Simulation summary

θ-Al2O3 in C2/m, Mg on Al's site next to Mg on Al's site, charge +1, spin 3/2, on the Al site with 4 O at a mean 1.77 Å and the Al site with 6 O at a mean 1.93 Å, about C1 symmetry, nucleus: O with 2 Al at 1.82 to 1.92 Å and 1 Mg at 1.93 Å, 2.97 Å from the atom with the most spin by PBEsol on HSE06 geometries → isotropic hyperfine parameter a for ¹⁷O -10.8 MHz, anisotropic part b of the ¹⁷O hyperfine interaction (A∥ = a_iso + 2b) -24.9 MHz, quadrupolar coupling constant χ of oxygen-17 -6.36 MHz, atomic spin population (Voronoi partitioning) 0.478 electrons